Simulation summary

When ReB4 (P63/mmc) is calculated with RPBE, the formation energy is -0.18 eV/atom.
When LaIr2 (Fd-3m) is calculated with AM05, the formation energy is -0.66 eV/atom.
We ran r2SCAN+rVV10 on Cs2Ba3P4O14 (No. 19) and found that its formation energy is -2.89 eV/atom.
We ran PBE+D3 on cubic AgCs2SbCl6 and found that its formation energy is -1.43 eV/atom.